At the r2SCAN meta-GGA level, CaLaIrPd [F-43m] shows a mean Bader charge on calcium atoms of 1.32 e, a mean Bader charge on lanthanum atoms of 1.43 e, a mean Bader charge on iridium atoms of -1.71 e and a mean Bader charge on palladium atoms of -1.04 e. At the r2SCAN meta-GGA level, Ga2Zn3Ca3 [No. 63] shows a mean Bader charge on calcium atoms of 1.34 e, a mean Bader charge on zinc atoms of -0.75 e and a mean Bader charge on gallium atoms of -0.87 e. According to r2SCAN meta-GGA, Ru2LaSiC [No. 63] has a mean Bader charge on lanthanum atoms of 1.64 e, a mean Bader charge on ruthenium atoms of -0.31 e, a mean Bader charge on silicon atoms of 0.03 e and a mean Bader charge on carbon atoms of -1.06 e. At the r2SCAN+rVV10 level, HfRb2I2Cl4 [No. 139] shows a mean Bader charge on rubidium atoms of 0.87 e, a mean Bader charge on hafnium atoms of 2.37 e, a mean Bader charge on iodine atoms of -0.62 e and a mean Bader charge on chlorine atoms of -0.72 e.